{"formula": "TiPdAu", "sg": "I4mm", "case": "-1% biaxial strain in the (110) plane", "xc": "SCAN", "DOS within ~0.2 eV of E_F [states/eV per atom]": 0.419, "mean Fermi speed [10⁵ m/s]": 4.323, "E_strained − E_unstrained [meV atom⁻¹]": 3.874, "avg. in-plane stress (+ = tension) [GPa]": -4.220}
{"formula": "BaIr", "sg": "R-3m", "case": "at 8 GPa", "xc": "r²SCAN+D3(BJ)", "DOS within ~0.2 eV of E_F [states/eV per atom]": 0.625, "mean Fermi speed [10⁵ m/s]": 2.823, "maximum spin magnetic moment on a single atom [μB]": 0.000}
{"formula": "CdGeN2", "sg": "R3m", "xc": "r²SCAN+D3(BJ)", "DOS within ~0.2 eV of E_F [states/eV per atom]": 0.116}
{"formula": "Sc3Zr", "sg": "P-6m2", "xc": "DFT-r2SCAN", "DOS within ~0.2 eV of E_F [states/eV per atom]": 1.829, "mean Fermi speed [10⁵ m/s]": 2.035, "free-carrier plasma energy averaged over all directions [eV]": 3.383, "Drude plasma frequency for light polarized in the basal plane [eV]": 2.994, "unscreened plasma frequency along c [eV]": 4.051, "orientation-averaged ρλ product [10⁻¹⁶ Ω m²]": 10.21}
{"formula": "B2CIr2La", "sg": "I4/mmm", "xc": "WC", "DOS within ~0.2 eV of E_F [states/eV per atom]": 0.392}
{"formula": "SnTi3", "sg": "Pm-3m", "xc": "DFT-PBEsol", "DOS within ~0.2 eV of E_F [states/eV per atom]": 1.477, "mean Fermi speed [10⁵ m/s]": 2.046}
{"formula": "PtTiZr2", "sg": "Ama2", "case": "at the lattice parameters of TiNb2Pt", "xc": "DFT-HSE06", "DOS within ~0.2 eV of E_F [states/eV per atom]": 0.695}
{"formula": "Pd7In", "sg": "I4/mmm", "xc": "DFT-PBEsol", "DOS within ~0.2 eV of E_F [states/eV per atom]": 1.266}
{"formula": "Mo5Al", "sg": "Cmmm", "case": "on the lattice of Ta5Al", "xc": "r²SCAN-L", "DOS within ~0.2 eV of E_F [states/eV per atom]": 1.015}
{"formula": "Y2PdSn3", "sg": "Cm", "xc": "DFT-r2SCAN", "DOS within ~0.2 eV of E_F [states/eV per atom]": 0.558, "free-carrier plasma energy averaged over all directions [eV]": 3.025, "orientation-averaged ρλ product [10⁻¹⁶ Ω m²]": 21.67}
{"formula": "GaHf3Zn2", "sg": "P-3m1", "xc": "DFT (LDA)", "DOS within ~0.2 eV of E_F [states/eV per atom]": 0.675}
{"formula": "Nb2TaTi", "sg": "F-43m", "case": "at the lattice parameters of TiTaW2", "xc": "BEEF-vdW", "DOS within ~0.2 eV of E_F [states/eV per atom]": 1.711, "mean Fermi speed [10⁵ m/s]": 4.255}